Calculated properties

| formula | symmetry | system | theory | remark | result |
|---|---|---|---|---|---|
| Na2LiIrCl6 | R3 | neutral H interstitial, 40-atom cell | HSE06 | - | computed widest DOS gap near the Fermi level EF 1.858 eV; computed gap between the highest occupied and lowest unoccupied levels 1.831 eV; total spin moment ms of the cell 1 μ_B; maximum site-projected spin moment 0.630 μ_B |
| YAu3Ga2 | C2/m | (100) surface, 22.9 Å film | PBEsol | - | computed bandgap 0.00 eV |
| B-Ta2O5 | C2/c, monoclinic | Ir substitutional on Ta (Ir_Ta), 1 in 8 | r²SCAN+D3(BJ)-ATM | - | total spin moment ms of the cell 2 μ_B |
| monoclinic GdBiSO2 | Cm, monoclinic | - | HSE06 | - | total magnetic moment per atom 1.40 Bohr magnetons per atom |
| orthorhombic ordered Rb0.5K0.5C(010) surface | Pnma, orthorhombic | 14.3 Å film | rev-vdW-DF2 | - | EA 1.41 eV |
| spinel Si3N4 | - | Rh substitutional on Si (Rh_Si) (4-fold site), 4.17% Rh | r2SCAN | - | unit-cell parameter a 7.774 Å; mean dopant–neighbour distance over the 4 closest atoms 1.950 Å; lattice volume change on a per-atom basis 1.718 % |
| Zr2Sn3S10 | P-3m1 | Al substituting for Sn (site 2 of 2), 1 in 9 | r2SCAN | doubtful: it includes the strain energy of another functional's geometry | substitutional energy -0.27 eV |
| TaCoNi2 | - | (100) film, about 7 Å thick, with Mn for the outermost Co | PBEsol | - | density of states within about 0.2 eV of the Fermi energy 0.876 states/eV per atom; spin polarisation near the Fermi level -0.07 %; maximum site-projected spin moment 3.522 μ_B |
| tetragonal SrIr2In2(100) surface | I4/mmm, tetragonal | 9.0 Å film | PBEsol | doubtful | density of states within about 0.2 eV of the Fermi energy 0.486 states/eV per atom |
| orthorhombic CuRhSiS4 | Imma, orthorhombic | Pt substitutional on Rh (Pt_Rh), 1 in 4 | r2SCAN | - | unit-cell parameter a 6.850 Å; unit-cell parameter b 7.013 Å; cell length c 9.681 Å; mean dopant–neighbour distance over the 6 closest atoms 2.399 Å; lattice volume change on a per-atom basis 0.722 % |
| Y2CuGeBi | P63/mmc | neutral Cu vacancy, 30-atom cell | PBEsol | - | density of states within about 0.4 eV of the Fermi energy 0.278 states/eV per atom |
| trigonal MoP | P3m1, trigonal | Au substitutional on Mo (Au_Mo), 1 in 18 | r²SCAN+SOC | doubtful: it includes the strain energy of another functional's geometry | substitutional energy 3.62 eV |
| Ni3Cu | R-3m | - | WC | - | computed bandgap 0.00 eV |
| tetragonal ordered Mg0.5Zn0.5O(100) surface | P-4m2, tetragonal | 11.3 Å film | LDA | - | ionization potential (IP) 5.82 eV |
| triclinic Ta3S5 | P1, triclinic | Cl substitutional on S (Cl_S) (site 7 of 10), 1 in 20 | PBEsol | - | substitutional energy 0.44 eV |
| IrRhAl4 | - | (010) film, about 7 Å thick (on the ordered crystal's own axes), with Ni for the outermost Al | r2SCAN | doubtful | E_vac − EF 4.64 eV |
| FeNi5 | P4/mmm | (101) surface, 11.9 Å film | PBEsol | - | total magnetic moment per atom 0.98 Bohr magnetons per atom |
| La2AgCu | Pmc21 | - | r2SCAN | - | density of states within about 0.2 eV of the Fermi energy 0.684 states/eV per atom |
| rhombohedral ordered Hg0.25Zn0.75Se0.25Te0.75 | R3m, rhombohedral | Al substitutional on Hg (Al_Hg) (site 2 of 2), 25% Al | r2SCAN | - | unit-cell parameter a 4.307 Å; cell length c 85.42 Å; mean dopant–neighbour distance over the 4 closest atoms 2.681 Å; lattice volume change on a per-atom basis -0.365 % |
| monoclinic ordered BeSiAs1.5P0.5 | C2, monoclinic | - | GAM | - | polycrystalline longitudinal sound velocity 6.652 km/s; isotropic aggregate VS 4.167 km/s; Debye temperature derived from elastic moduli 514.2 K |
| tetragonal VRuNiGa | I-4m2, tetragonal | - | r2SCAN | - | heat of formation -0.38 eV per atom |
| monoclinic Ru2Rh3Pt4(100) surface | C2/m, monoclinic | 10.9 Å film | optB88-vdW | - | computed bandgap 0.00 eV |
| trigonal Co5Ag3 | P3m1, trigonal | - | LDA | - | density of states within about 0.4 eV of the Fermi energy 1.032 states/eV per atom; spin polarisation near the Fermi level -62.26 %; maximum site-projected spin moment 1.641 μ_B |
| tetragonal Tl2PtCl5Br | I4mm, tetragonal | - | PBEsol | doubtful | hole effective mass (harmonic mean over directions) 1.261 m_0 |